## barium strontium calcium telluride Ba3Sr2CaTe6 [C2/m, no. 12]
r2SCAN+rVV10 results
mean phonon frequency (Ba): 84 cm-1
mean phonon frequency (Sr): 106 cm-1
mean phonon frequency (Ca): 138 cm-1
mean phonon frequency (Te): 86 cm-1

## calcium iridium nitride Ca7IrN6 [Ibam, no. 72]
DFT (r2SCAN) results
mean phonon frequency (Ca): 215 cm-1
mean phonon frequency (Ir): 138 cm-1
mean phonon frequency (N): 396 cm-1

## ZnFeIrO6 [P-31c]
r2SCAN+U results
mean phonon frequency (Zn): 146 cm-1
mean phonon frequency (Fe): 264 cm-1
mean phonon frequency (Ir): 191 cm-1
mean phonon frequency (O): 440 cm-1

## BLaS3 [P2_1/m, no. 11]
DFT (r2SCAN) results
mean phonon frequency (La): 91 cm-1
mean phonon frequency (B): 643 cm-1
mean phonon frequency (S): 239 cm-1

## zinc chloride ZnCl2 [I-42d, no. 122]
r2SCAN+rVV10 results
mean phonon frequency (Zn): 150 cm-1
mean phonon frequency (Cl): 184 cm-1

## tantalum boride TaB [Cmcm, no. 63]
DFT (r2SCAN) results
mean phonon frequency (Ta): 177 cm-1
mean phonon frequency (B): 578 cm-1

## BaIr2O6 [R3]
DFT (r2SCAN) results
mean phonon frequency: 353 cm-1
Debye temperature of the mean phonon frequency: 677 K
widest phonon gap: 29 cm-1
zero point energy: 65.6 meV/atom
isochoric specific heat at 298 K: 0.278 J/(g K)

## Ca4As2Se [Fd-3m]
r2SCAN+rVV10 results
mean phonon frequency (Ca): 175 cm-1
mean phonon frequency (As): 140 cm-1
mean phonon frequency (Se): 105 cm-1

## calcium bismuth fluoride CaBiF6 [R-3, no. 148]
DFT (r2SCAN) results
mean phonon frequency (Ca): 224 cm-1
mean phonon frequency (Bi): 123 cm-1
mean phonon frequency (F): 231 cm-1

## K2Pd3Se4 [Fddd]
r2SCAN+rVV10 results
mean phonon frequency (K): 91 cm-1
mean phonon frequency (Pd): 143 cm-1
mean phonon frequency (Se): 150 cm-1

## NbRuSb half-Heusler
DFT (r2SCAN) results
mean phonon frequency (Nb): 189 cm-1
mean phonon frequency (Ru): 196 cm-1
mean phonon frequency (Sb): 161 cm-1

## strontium yttrium scandium telluride SrYScTe4 [P2/m, no. 10]
r2SCAN+rVV10 results
mean phonon frequency (Sr): 107 cm-1
mean phonon frequency (Y): 134 cm-1
mean phonon frequency (Sc): 174 cm-1
mean phonon frequency (Te): 98 cm-1

## manganese gallium chromium sulfide Mn2GaCr3S8 [R-3m, no. 166]
DFT (r2SCAN) results
mean phonon frequency (Mn): 174 cm-1
mean phonon frequency (Ga): 149 cm-1
mean phonon frequency (Cr): 235 cm-1
mean phonon frequency (S): 265 cm-1

## AgBiSnS3 [P21/m]
r2SCAN+rVV10 results
mean phonon frequency (Ag): 77 cm-1
mean phonon frequency (Bi): 75 cm-1
mean phonon frequency (Sn): 69 cm-1
mean phonon frequency (S): 189 cm-1

## Na2SrP4O12 [P4/nbm]
DFT (r2SCAN) results
mean phonon frequency (Na): 177 cm-1
mean phonon frequency (Sr): 144 cm-1
mean phonon frequency (P): 634 cm-1
mean phonon frequency (O): 526 cm-1

## Pr2Tl [Pmmn]
DFT (r2SCAN) results
mean phonon frequency (Pr): 79 cm-1
mean phonon frequency (Tl): 65 cm-1